At the GGA-PBEsol level, B₆N₅P (R3) (-2.4% biaxial strain parallel to (0001)) shows a static dielectric constant κ of 7.6.
As measured, Si3N4 (phase not stated) at ambient pressure has a static permittivity of 7.6 (commercial sintered ceramic (IRBAS)). According to GGA-PBEsol, willemite-II trisilicon tetranitride (I-43d) (at 6 GPa) has a static dielectric constant κ of 9.5.
Experiment gives unstrained BP (cubic, F-43m) a static permittivity of 11 (298 K). According to GGA-PBE, BP (F-43m) (on the lattice of BAs) has a static dielectric constant κ of 9.4.
At the PBE+D3(BJ) level, CaBr₂ (calcium dibromide) (P-3m1) shows a static dielectric constant κ of 5.6.
According to PBE+D3(BJ), SnPtS₄ (P2/m) (remark: doubtful) has a static dielectric constant κ of 17.1.
According to GGA-PBEsol, MgZnO₂ (P3m1) (uniaxial strain ε = +3% along [11-20]) has a static dielectric constant κ of 7.8.
According to GGA-PBEsol, ilmenite-type lithium metaarsenate has a static dielectric constant κ of 10.9.
At the GGA-PBEsol level, ScAlN2 (P3m1) shows a static dielectric constant κ of 11.7.
At the PBE+D3(BJ) level, Ca₂BrI₃ (P3m1) (with the lattice vectors of Pb₂BrI₃) shows a static dielectric constant κ of 6.1.
When unstrained SiC (4H, P63mc) is measured, the static permittivity is 9.66 (300 K). According to GGA-PBE, 4H-carborundum (+1.6% biaxial strain parallel to (0001)) has a static dielectric constant κ of 10.7.
According to GGA-PBEsol, MgZn₂O₃ (P3m1) (at 4 GPa) (remark: doubtful) has a static dielectric constant κ of 8.0.
As measured, unstrained AlN (wurtzite, P63mc) has a static permittivity of 8.5 (300 K). At the GGA-PBEsol level, wurtzite aluminium nitride (uniaxial strain ε = +0.5% along [1-100]) shows a static dielectric constant κ of 8.7.
At the GGA-PBEsol level, Al₄PAs₃ (Pmm2) (remark: doubtful) shows a static dielectric constant κ of 11.3.
According to PBE+D3(BJ), NbSe₂Br₂ (C2/m) (remark: doubtful) has a static dielectric constant κ of 8.4.
According to GGA-PBEsol, Zn₆S₅Se (P3m1) has a static dielectric constant κ of 9.2.
In experiments on unstrained ZnS (phase not stated), the static permittivity is 8.3 (300 K). At the GGA-PBE level, 4H-zinc(II) sulfide (-4.5% biaxial strain parallel to (0001)) shows a static dielectric constant κ of 8.7.
At the GGA-PBEsol level, HfSnO4 (R-3m) (at 2.5 GPa) shows a static dielectric constant κ of 24.5.
At the GGA-PBE level, Ba2TiSnO6 (Fm-3m) (+2.25% biaxial strain in the (110) plane, other dimensions held) shows a static dielectric constant κ of 64.4.
At the PBE+D3(BJ) level, WS₂ (tungsten disulphide) (P6₃/mmc) shows a static dielectric constant κ of 11.6.
According to GGA-PBEsol, CdZnS₂ (R3m) (remark: doubtful: the k-mesh, or the interpolation on it, may be too coarse) has a static dielectric constant κ of 9.7.
At the r²SCAN level, Sc₃InGa₂N₆ (P3m1) (-3.6% biaxial strain parallel to (0001)) shows a static dielectric constant κ of 34.5.
According to GGA-PBEsol, Ga₂PAs (P3m1) (remark: doubtful) has a static dielectric constant κ of 13.6.
At the r²SCAN level, ScInN2 (P3m1) (-1% biaxial strain in the (0001) plane) shows a static dielectric constant κ of 12.0.
At the GGA-PBEsol level, Al2PAs (R3m) (-2.4% biaxial strain in the (11-20) plane) shows a static dielectric constant κ of 10.9.